DFT results

GaIrLaSi [Cmcm] by r2SCAN -> bulk modulus K 113 GPa
Ca6SO2Br6 [P-31m] by SevenNet-l3i5+D3(BJ) (machine-learned potential) -> bulk modulus K 21 GPa
KGaBiH [P3m1] by PBEsol -> bulk modulus K 23 GPa
ordered Mg₀.₈Zn₀.₂Se [R3̄m] by SevenNet-l3i5 (machine-learned potential) -> bulk modulus K 66 GPa
GaNb [Pnma] by HISS -> bulk modulus K 181 GPa
HgAt2 [I-42d] by r2SCAN -> bulk modulus K 9 GPa
Mo₄AlTi₃Nb₈ [Pm3̄m] by MACE-MPA-0 (machine-learned potential) -> bulk modulus K 159 GPa
AlCu₂Pd [P4/mmm] by r2SCAN -> bulk modulus K 161 GPa